Calculated properties

With DFT (LDA), we obtain for the (001) face of alpha-cristobalite silica (6.9 Å thick layer) an electron affinity (EA) of 4.6 eV. In experiments on SiO2 (amorphous), the electron affinity is 0.9 eV (298 K).

With r²SCAN+D4, we obtain for a sheet of α-HgI2 in P42/nmc (5 layers) an electron affinity (EA) of 4.7 eV.

Calculations on the (110) face of 3C-gallium phosphide (9.6 Å thick layer) with DFT-PBEsol yield an electron affinity (EA) of 4.5 eV. In the lab, it shows an electron affinity of 3.45 eV (single crystal, (110) face, cleaved surface, approximate preliminary value, photoemission).

With DFT-HSE06, we obtain for a sheet of BN an electron affinity (EA) of 0.9 eV.

Calculations on the (110) surface of NbN in I41md (5.1 Å film) with DFT-HSE06 yield an electron affinity (EA) of 2.5 eV.

With DFT-PBEsol, we obtain for the (100) face of zirconium dioxide in Pca2_1 (10.5 Å thick layer) an electron affinity (EA) of 3.8 eV. When ZrO2 (phase not stated) is measured, the electron affinity is 2.5 eV.

With DFT-PBE, we obtain for an atomically thin sheet of SnSSe (remark: doubtful) an electron affinity (EA) of 5.1 eV.

Calculations on an atomically thin sheet of WSSe in P-3m1 (4-layer-thick film) with DFT-r2SCAN yield an electron affinity (EA) of 3.6 eV.